Simulation summary

C11b Cr2Al in I4/mmm, +2% uniaxial strain along [100], other dimensions held by DFT (r2SCAN) => lowest optical phonon at the zone centre (negative if imaginary) 223.9 cm⁻¹